DFT results

[ωB97M-V/SMD//B3LYP-D4] fourth transition state in the aqueous cleavage of the Ge-O bond of Ge(OH)F2-OGe(OH)3 (a cluster model of GeO2) by H3PO4, 3 further explicit waters, etchant at 1 mol/L, associative path; at this point: 2 H transfers: Wiberg index of the scissile Ge–O bond to the leaving group = 0.38, IAO atomic charge at the Ge centre = 1.78 e, IAO atomic charge on the departing O atom = -0.78 e
[ωB97M-V/SMD//B3LYP-D4] intermediate in the aqueous cleavage of the Ge-O bond of Ge(OH)3-OSiH3 (a cluster model of SiGe's oxide) by HBr, 3 further explicit waters, etchant at 1 mol/L, its parts already together, associative path; at this point: adduct: Wiberg index of the scissile Ge–O bond to the leaving group = 0.34, IAO atomic charge at the Ge centre = 1.55 e, IAO atomic charge on the departing O atom = -0.84 e, Wiberg bond order of the new Ge–Br bond = 0.73
[ωB97M-V/SMD//B3LYP-D4] third intermediate in the aqueous cleavage of the Ge-O bond of GeCl3-OGeH3 (a cluster model of GeO2) by H2O2 (keeping its O-O bond), 3 further explicit waters, etchant at 1 mol/L, associative path; at this point: adduct: Wiberg index of the scissile Ge–O bond to the leaving group = 0.44, IAO atomic charge at the Ge centre = 1.27 e, IAO atomic charge on the departing O atom = -0.77 e
[ωB97M-V/SMD//B3LYP-D4] second transition state for Ge–O bond breaking in GeO2 wet etching by aqueous F⁻ (cluster model Ge(OH)3-OGe(OH)3), 3 further explicit waters, etchant at 1 mol/L, associative path; at this point: Ge-O breaks: Wiberg index of the scissile Ge–O bond to the leaving group = 0.10, IAO atomic charge at the Ge centre = 1.80 e, IAO atomic charge on the departing O atom = -1.01 e
[ωB97M-V/SMD//B3LYP-D4] second transition state in the aqueous cleavage of the Ge-O bond of GeH2(SiH3)-OH (a cluster model of SiGe) by OH⁻, 3 further explicit waters, etchant at 1 mol/L, associative path; at this point: Ge-O breaks and H transfer: Wiberg index of the scissile Ge–O bond to the leaving group = 0.21, IAO atomic charge at the Ge centre = 0.64 e, IAO atomic charge on the departing O atom = -0.87 e
[ωB97M-V/SMD//B3LYP-D4] second intermediate in the aqueous cleavage of the Ge-O bond of GeCl(OH)2-OGeH3 (a cluster model of GeO2) by HF with H3O⁺, 3 further explicit waters, etchant at 1 mol/L, its parts already together, associative path; at this point: adduct: Wiberg index of the scissile Ge–O bond to the leaving group = 0.45, IAO atomic charge at the Ge centre = 1.63 e, IAO atomic charge on the departing O atom = -0.77 e, Wiberg bond order of the new Ge–F bond = 0.52
[ωB97M-V/SMD//B3LYP-D4] the first transition state in the aqueous cleavage of the Ge-O bond of GeCl(OH)2-OGeH3 (a cluster model of GeO2) by HF2⁻, 3 further explicit waters, etchant at 1 mol/L, associative path; at this point: Ge-F forms: Wiberg index of the scissile Ge–O bond to the leaving group = 0.76, IAO atomic charge at the Ge centre = 1.60 e, IAO atomic charge on the departing O atom = -0.91 e, WBI of the forming Ge–F bond = 0.15
[ωB97M-V/SMD//B3LYP-D4] third transition state in the aqueous cleavage of the Ge-O bond of Ge(OH)3-OSiH3 (a cluster model of SiGe's oxide) by HF with H3O⁺, 3 further explicit waters, etchant at 1 mol/L, its parts already together, associative path; at this point: Ge-O breaks: Wiberg index of the scissile Ge–O bond to the leaving group = 0.09, IAO atomic charge at the Ge centre = 1.84 e, IAO atomic charge on the departing O atom = -0.89 e
[ωB97M-V/SMD//B3LYP-D4] the intermediate in the aqueous cleavage of the Ge-O bond of Ge(OH)3-OSiH3 (a cluster model of SiGe's oxide) by F⁻, 3 further explicit waters, etchant at 1 mol/L, associative path; at this point: adduct: Wiberg index of the scissile Ge–O bond to the leaving group = 0.57, IAO atomic charge at the Ge centre = 1.76 e, IAO atomic charge on the departing O atom = -0.99 e, Wiberg bond order of the new Ge–F bond = 0.46
[ωB97M-V/SMD//B3LYP-D4] second intermediate in the aqueous cleavage of the Ge-O bond of Ge(OH)3-OGe(OH)3 (a cluster model of GeO2) by NH2OH (by its O), 3 further explicit waters, etchant at 1 mol/L, associative path; at this point: adduct: Wiberg index of the scissile Ge–O bond to the leaving group = 0.35, IAO atomic charge at the Ge centre = 1.73 e, IAO atomic charge on the departing O atom = -0.81 e
[ωB97M-V/SMD//B3LYP-D4] fifth transition state in the aqueous cleavage of the Ge-O bond of Ge(OH)2F-OSiH3 (a cluster model of SiGe's oxide) by HF with H3O⁺, 3 further explicit waters, etchant at 1 mol/L, its parts already together, associative path; at this point: H transfer: Wiberg index of the scissile Ge–O bond to the leaving group = 0.45, IAO atomic charge at the Ge centre = 1.80 e, IAO atomic charge on the departing O atom = -0.83 e
[ωB97M-V/SMD//B3LYP-D4] first reaction intermediate formed when H3PO4 breaks the Ge-O bond of GeF3-OGe(OH)3 (a model cluster for GeO2) in water, 3 further explicit waters, etchant at 1 mol/L, associative path; at this point: adduct: Wiberg index of the scissile Ge–O bond to the leaving group = 0.74, IAO atomic charge at the Ge centre = 1.89 e, IAO atomic charge on the departing O atom = -0.93 e
[ωB97M-V/SMD//B3LYP-D4] intermediate 1 in the scission of the Ge-O bond of GeO2 (cluster model GeCl2(OH)-OGeH3) by the OH⁻ anion in an aqueous medium, 3 further explicit waters, etchant at 1 mol/L, associative path; at this point: adduct: Wiberg index of the scissile Ge–O bond to the leaving group = 0.74, IAO atomic charge at the Ge centre = 1.50 e, IAO atomic charge on the departing O atom = -0.92 e
[ωB97M-V/SMD//B3LYP-D4] fourth transition state in the aqueous cleavage of the Ge-O bond of GeCl3-OGeH3 (a cluster model of GeO2) by HF2⁻, 3 further explicit waters, etchant at 1 mol/L, associative path; at this point: Ge-O breaks: Wiberg index of the scissile Ge–O bond to the leaving group = 0.05, IAO atomic charge at the Ge centre = 1.33 e, IAO atomic charge on the departing O atom = -0.82 e
[ωB97M-V/SMD//B3LYP-D4] sixth transition state in the aqueous cleavage of the Ge-O bond of Ge(OH)F2-OGe(OH)3 (a cluster model of GeO2) by OH⁻, 3 further explicit waters, etchant at 1 mol/L, associative path; at this point: Ge-O breaks: Wiberg index of the scissile Ge–O bond to the leaving group = 0.07, IAO atomic charge at the Ge centre = 1.78 e, IAO atomic charge on the departing O atom = -0.86 e
[ωB97M-V/SMD//B3LYP-D4] second transition state in the aqueous cleavage of the Ge-O bond of Ge(GeH3)3-OH (a cluster model of germanium) by F⁻, 3 further explicit waters, etchant at 1 mol/L, associative path; at this point: Ge-O breaks and H transfer: Wiberg index of the scissile Ge–O bond to the leaving group = 0.28, IAO atomic charge at the Ge centre = 0.49 e, IAO atomic charge on the departing O atom = -0.82 e
[ωB97M-V/SMD//B3LYP-D4] the second transition state in the aqueous cleavage of the Ge-O bond of GeCl3-OGeH3 (a cluster model of GeO2) by H2O2 (keeping its O-O bond), 3 further explicit waters, etchant at 1 mol/L, associative path; at this point: H transfer: Wiberg index of the scissile Ge–O bond to the leaving group = 0.75, IAO atomic charge at the Ge centre = 1.27 e, IAO atomic charge on the departing O atom = -0.89 e
[ωB97M-V/SMD//B3LYP-D4] the first intermediate in the aqueous cleavage of the Ge-O bond of Ge(OH)3-OSi(OH)3 (a cluster model of SiGe's oxide) by HF with H3O⁺, 3 further explicit waters, etchant at 1 mol/L, its parts already together, associative path; at this point: adduct: Wiberg index of the scissile Ge–O bond to the leaving group = 0.51, IAO atomic charge at the Ge centre = 1.78 e, IAO atomic charge on the departing O atom = -0.98 e, Wiberg bond order of the new Ge–F bond = 0.49
[ωB97M-V/SMD//B3LYP-D4] the second intermediate in the aqueous cleavage of the Ge-O bond of Ge(OH)2F-OGe(OH)3 (a cluster model of GeO2) by H2O2 (keeping its O-O bond), 3 further explicit waters, etchant at 1 mol/L, associative path; at this point: adduct: Wiberg index of the scissile Ge–O bond to the leaving group = 0.43, IAO atomic charge at the Ge centre = 1.78 e, IAO atomic charge on the departing O atom = -0.79 e
[ωB97M-V/SMD//B3LYP-D4] GeO2 model cluster GeCl2(OH)-OGeH3 at the second transition state of its germanium–oxygen bond scission by HCl in aqueous medium, 3 further explicit waters, etchant at 1 mol/L, its parts already together, associative path; at this point: H transfer: Wiberg index of the scissile Ge–O bond to the leaving group = 0.53, IAO atomic charge at the Ge centre = 1.28 e, IAO atomic charge on the departing O atom = -0.83 e
[ωB97M-V/SMD//B3LYP-D4] the third intermediate in the aqueous cleavage of the Ge-O bond of Ge(OH)F2-OGe(OH)3 (a cluster model of GeO2) by water, 3 further explicit waters, in pure water, associative path; at this point: adduct: Wiberg index of the scissile Ge–O bond to the leaving group = 0.58, IAO atomic charge at the Ge centre = 1.77 e, IAO atomic charge on the departing O atom = -0.96 e
[ωB97M-V/SMD//B3LYP-D4] intermediate in the aqueous cleavage of the Ge-O bond of Ge(OH)3-OSiH3 (a cluster model of SiGe's oxide) by HF2⁻, 3 further explicit waters, etchant at 1 mol/L, associative path; at this point: adduct: Wiberg index of the scissile Ge–O bond to the leaving group = 0.57, IAO atomic charge at the Ge centre = 1.75 e, IAO atomic charge on the departing O atom = -0.99 e, Wiberg bond order of the new Ge–F bond = 0.43
[ωB97M-V/SMD//B3LYP-D4] second intermediate in the aqueous cleavage of the Ge-O bond of Ge(OH)3-OSiH3 (a cluster model of SiGe's oxide) by HF with H3O⁺, 3 further explicit waters, etchant at 1 mol/L, its parts already together, associative path; at this point: adduct: Wiberg index of the scissile Ge–O bond to the leaving group = 0.40, IAO atomic charge at the Ge centre = 1.79 e, IAO atomic charge on the departing O atom = -0.84 e, Wiberg bond order of the new Ge–F bond = 0.50
[ωB97M-V/SMD//B3LYP-D4] the sixth intermediate in the aqueous cleavage of the Ge-O bond of GeCl3-OGeH3 (a cluster model of GeO2) by H2O2 (keeping its O-O bond), 3 further explicit waters, etchant at 1 mol/L, associative path; at this point: adduct: Wiberg index of the scissile Ge–O bond to the leaving group = 0.41, IAO atomic charge at the Ge centre = 1.26 e, IAO atomic charge on the departing O atom = -0.77 e